{"formula": "spinel ZnIn2O4", "sg": "Fd-3m, cubic", "case": "gap: HSE06, wavelength: 589, thickness: 500", "xc": "r²SCAN with independent particles and HSE06's gap, at 589 nm", "n at 589 nm (for ħω < direct E_g)": 2.001, "optical birefringence at λ = 589 nm (provided ħω is below the direct bandgap)": 0.000}
{"formula": "K2ZnO2", "sg": "Ibam, orthorhombic", "case": "gap: HSE06, wavelength: 589, thickness: 500", "xc": "r²SCAN with independent particles and HSE06's gap, at 589 nm", "n at 589 nm (for ħω < direct E_g)": 1.77, "optical birefringence at λ = 589 nm (provided ħω is below the direct bandgap)": 0.071}
{"formula": "Bi2MgSnO6", "sg": "R3", "case": "gap: HSE06, wavelength: 589, thickness: 500", "xc": "r²SCAN with independent particles and HSE06's gap, at 589 nm", "n at 589 nm (for ħω < direct E_g)": 2.277, "optical birefringence at λ = 589 nm (provided ħω is below the direct bandgap)": 0.048}
{"formula": "β-AgAlO2", "case": "gap: HSE06, wavelength: 589, thickness: 500", "xc": "r²SCAN with independent particles and HSE06's gap, at 589 nm", "n at 589 nm (for ħω < direct E_g)": 1.94, "optical birefringence at λ = 589 nm (provided ħω is below the direct bandgap)": 0.012}